First-principles data

Task: estimate the r²SCAN+rVV10 result for ZnO.
Answer: work of adhesion to Pt(111) by r2SCAN+rVV10 1.75 J/m², energy of the interface with Pt(111) by r2SCAN+rVV10 1.66 J/m² and wetting ratio with Pt(111) by r2SCAN+rVV10 0.41